First-principles data

r2SCAN predicts that BaSr3Co2Pd2N2 (Fmmm) (+0.5% biaxial strain in the (010) plane) has a longest distance from Ba to its first shell of neighbours of 2.840 Å and a strain normal to the (010) plane of -0.274 %.
PBEsol predicts that CsKAuP (Ama2) has an energy of formation of -0.45 eV/atom.
PBEsol gives Ga3AlB3N7 (R3m) (remark: without LO-TO splitting) a top optical phonon of 1195 cm-1.
PBEsol on HSE06 bands + SOC gives ordered Sc0.5Al0.5N (C2/m) an electron mobility at 300 K (mean over directions) of 158.8 cm²/(V s) and a hole mobility at 300 K (mean over directions) of 187.7 cm²/(V s).
r2SCAN gives AlAs (-0.75% biaxial strain in the (001) plane) a density of 3.730 g/cm³, a mean distance to the nearest neighbour of 2.452 Å, a shortest distance from As to its first shell of neighbours of 2.452 Å, a longest distance from As to its first shell of neighbours of 2.452 Å and a strain normal to the (001) plane of 0.709 %. As measured, unstrained AlAs (zincblende, F-43m) has a density of 3.7 g/cm³ (298 K).
MACE-MPA-0 (machine-learned potential) gives K2Li2PbO4 (C2/m) an energy of formation of -1.57 eV/atom.
LDA gives wolframite-type GaTaO4 (remark: doubtful: it includes the strain energy of another functional's geometry) an energy of formation of -2.83 eV/atom.
PBEsol gives AlInGa4P4Sb2 (C2) an energy of formation of -0.24 eV/atom.
r2SCAN+rVV10 predicts that NaMgSb (P4/nmm) (remark: doubtful: it includes the strain energy of another functional's geometry) has an energy of formation of -0.64 eV/atom.
r2SCAN+D3(BJ) predicts that ordered Sn0.5Si0.125Ge0.375 (P3m1) has a density of states within about 0.2 eV of the Fermi level of 0.013 states/eV per atom.
r2SCAN predicts that Au2AgCuIn2 (C2) has a bulk modulus of 99 GPa.
PBEsol gives Sr2Mg2SiGe (P4mm) (-1.5% uniaxial strain along [110]) (remark: without LO-TO splitting) a top optical phonon of 291 cm-1.
optB88-vdW gives ordered W0.75Mo0.25 (P4/nmm) (remark: doubtful) a density of states within about 0.2 eV of the Fermi level of 0.484 states/eV per atom.
PET-OMat-S (machine-learned potential) predicts that In4Ga3P3As4 (R3m) (remark: without LO-TO splitting) has a top optical phonon of 339 cm-1.
TM gives WPt2Cu (P4/mmm) a density of states within about 0.2 eV of the Fermi level of 0.461 states/eV per atom and a mean Fermi velocity of 5.509 10⁵ m/s.
r2SCAN gives HgZn2Te3 (P3m1) a volume of 30.8 Å³/atom.
BEEF-vdW predicts that WNbS2Se2 (Amm2) has a volume of 21.5 Å³/atom.
r2SCAN predicts that BaMg3La2 (P4/mmm) (-4.5% uniaxial strain along [110]) has a lattice constant a of 3.954 Å, a lattice constant c of 12.97 Å, a density of 3.998 g/cm³, a mean distance to the nearest neighbour of 3.446 Å, a shortest distance from Mg to its first shell of neighbours of 3.373 Å and a longest distance from Mg to its first shell of neighbours of 3.983 Å.
PBEsol predicts that GeSi2 (Imma) (-3% biaxial strain in the (001) plane, other dimensions held) has an energy relative to the unstrained cell of 25.21 meV/atom and a mean in-plane stress, positive in tension of -6.885 GPa.
PBEsol gives Nb2Ti2CN (Pm) (remark: doubtful: it relaxed to a cell whose proportions differ from the given one's by over 8%) an energy of formation of -0.95 eV/atom.
PBEsol gives Ba2ZrPtO6 (Fm-3m) (remark: without LO-TO splitting) a top optical phonon of 780 cm-1.
PBEsol gives Cu2In2STe2Se (P1) a shear modulus (Hill average) of 22.45 GPa, a Young's modulus (Hill average) of 59.75 GPa, a highest zone-centre vibration of the computed cell of 293.5 cm⁻¹, an energy of mixing from Cu2In2SSe3 and Cu2In2STe3 in the C2 structure of 2.379 meV/atom, a Poisson's ratio (Hill average) of 0.331 and a longitudinal speed of sound in a polycrystal of 3.903 km/s.
PBEsol gives SrMg2Cu2 (I4/mmm) a volume of 21.5 Å³/atom.
PBEsol gives Ti4Fe (I4/m) (-0.8% biaxial strain in the (001) plane) (remark: without LO-TO splitting) a top optical phonon of 289 cm-1.